Q: What does r2SCAN give for orthorhombic Ca2 Pt2 Si1 (#43)?
A: The hyperbolic bandwidth is 0.00 eV and the absorptive part ε2 of the interband dielectric function averaged from 800 to 2500 nm is 36.

Q: What does r2SCAN give for tetragonal Ca2 Ni4 P3 Si1 (#99)?
A: The electric field gradient Vzz at Si is 2.67 ×10²¹ V/m² and the η of the EFG at Si is 0.00.

Task: estimate the r2SCAN+rVV10 result for triclinic Ga1 Se2 (#2).
Answer: E_above_hull 99 meV per atom, energy of cohesion 3.29 eV atom⁻¹ and D_calc 4.93 g cm⁻³

Task: estimate the r2SCAN result for LaPd6Si4 (P-6m2).
Answer: K0 165 GPa

Q: What does r2SCAN give for tetragonal Ag3 Mg1 Sn4 Sr2 (#115)?
A: The electric field gradient Vzz at Sr is 2.92 ×10²¹ V/m², the η of the EFG at Sr is 0.10, the abs(CQ) for Sr is 21.5 MHz, the highest-frequency Sr NQR line is 3.59 MHz, the electric field gradient Vzz at Mg is -0.57 ×10²¹ V/m² and the η of the EFG at Mg is 0.00.

Task: estimate the HSE06 result for BaGa2O4 (Ama2).
Answer: calculated smallest direct band-gap energy Eg,dir 4.81 eV and calculated band-gap energy (incl. SOC) 4.80 eV

Task: estimate the r2SCAN result for Y5In2Sn (I4/mcm).
Answer: closest In–In contact distance 3.02 Å, shortest Y–In bond length 3.17 Å and shortest Y–Sn bond length 3.35 Å

Task: estimate the r2SCAN+rVV10 result for LiPuCl6 (P-31m).
Answer: shortest Pu–Cl bond length 2.52 Å and shortest Li–Cl bond length 2.56 Å

Q: What does r2SCAN give for tetragonal Cr1 Zn8 (#139)?
A: The electric field gradient Vzz at Cr is 0.22 ×10²¹ V/m², the η of the EFG at Cr is 0.00, the abs(CQ) for Cr is 0.813 MHz and the highest-frequency Cr NQR line is 0.407 MHz.

Task: estimate the r2SCAN result for hexagonal Ce2 N2 Se1 (#194).
Answer: energy separation between the two highest valence bands 0.00 eV

Q: What does r2SCAN+rVV10 give for orthorhombic Bi1 Br1 Cd1 Se2 (#62)?
A: The energy separation between the two highest valence bands is 0.00 eV.

Q: What does r2SCAN+rVV10 give for V3S2 (I4/mmm)?
A: The mean atoms-in-molecules (AIM) basin volume for V is 11.5 Å³ and the mean atoms-in-molecules (AIM) basin volume for S is 20.1 Å³.

Task: estimate the r2SCAN result for orthorhombic Ge1 Ir1 Lu1 (#62).
Answer: enthalpy of formation -1.01 eV atom⁻¹

Task: estimate the r2SCAN+rVV10 result for trigonal Br6 Na1 Re1 Tl1 (#163).
Answer: E_above_hull 60 meV per atom, energy of cohesion 3.08 eV atom⁻¹, D_calc 5.06 g cm⁻³ and formation energy with SOC -0.792 eV atom⁻¹

Task: estimate the r2SCAN shifted to the HSE06 gap result for Ba2Bi2O7 (Imma).
Answer: calculated optical absorption onset relative to Eg 0.60 eV, direct optical absorption onset E_onset at 10 μm⁻¹ 2.75 eV, 589 nm absorption coefficient due to k-conserving transitions 1.6 per μm and limiting efficiency of a 0.5-micrometre-thick solar cell based on the direct absorption spectrum 15.7 %

Task: estimate the r2SCAN+U+rVV10 result for monoclinic Am1 Fe1 I6 (#12).
Answer: Fe magnetic moment -3.69 Bohr magnetons and Am magnetic moment 5.86 Bohr magnetons

Q: What does r2SCAN give for tetragonal Au6 Ni1 Zn1 (#123)?
A: The average Ni Bader charge is 0.35 e, the average Au Bader charge is -0.18 e and the average Zn Bader charge is 0.72 e.

Task: estimate the r2SCAN shifted to the HSE06 gap result for trigonal Bi1 Ir1 Mg1 O6 (#163).
Answer: calculated optical absorption onset relative to Eg 0.00 eV, direct optical absorption onset E_onset at 10 μm⁻¹ 0.90 eV, 589 nm absorption coefficient due to k-conserving transitions 31 per μm and limiting efficiency of a 0.5-micrometre-thick solar cell based on the direct absorption spectrum 28.6 %

Q: What does r2SCAN give for Mg2In3VS8 (R-3m)?
A: The E_above_hull is 30 meV per atom, the energy of cohesion is 3.88 eV atom⁻¹ and the D_calc is 3.82 g cm⁻³.

Task: estimate the r2SCAN result for K6AgSn2 (R-3m).
Answer: atomic volume 40.7 A^3/atom

Q: What does r2SCAN+rVV10 give for rhombohedral Br6 In2 Np1 Tl1 (#146)?
A: The hole mass parallel to the c-axis is 20 m₀.

Q: What does r2SCAN give for Sr2Co2CP2 (C2/m)?
A: The abs(CQ) for Co is 34.6 MHz, the highest-frequency Co NQR line is 7.39 MHz, the electric field gradient Vzz at C is -3.28 ×10²¹ V/m², the η of the EFG at C is 0.14, the electric field gradient Vzz at P is 1.45 ×10²¹ V/m² and the η of the EFG at P is 0.97.

Q: What does r2SCAN give for tetragonal Co1 Mo1 Zn2 (#99)?
A: The absorptive part ε2 of the interband dielectric function averaged from 800 to 2500 nm is 29.

Q: What does r2SCAN give for SrCu2As2 (I4/mmm)?
A: The DOS at the Fermi level is 0.33 per eV per atom.